Calculated properties

cubic TlO$_{4}$Cl in F$\bar{4}$3m (+2.25% biaxial strain in the (110) plane, other dimensions held) was studied in revPBE (remark: doubtful), where its hole effective mass m$_{h}$* harmonically averaged over directions equals 3.844 m0. Within GGA-PBE, monoclinic Pb$_{5}$SnS$_{4}$Se$_{2}$ in C2/m (remark: doubtful: the gap is so narrow that the bands may be inverted) is found to have a hole effective mass m$_{h}$* harmonically averaged over directions of 0.121 m0. antifluorite Li$_{2}$Te was studied in r2SCAN+D3(BJ), where its hole effective mass m$_{h}$* harmonically averaged over directions equals 0.488 m0, its VRH shear modulus G equals 20.46 GPa, its Hill-averaged Young's modulus equals 49.49 GPa, its elastic stiffness constant C$_{11}$ equals 50.62 GPa and its elastic stiffness constant C$_{12}$ equals 17.30 GPa. hexagonal Sc$_{2}$MgSnO$_{6}$ in P$\bar{6}$m2 was studied in GGA-PBEsol, where its hole effective mass m$_{h}$* harmonically averaged over directions equals 1.193 m0.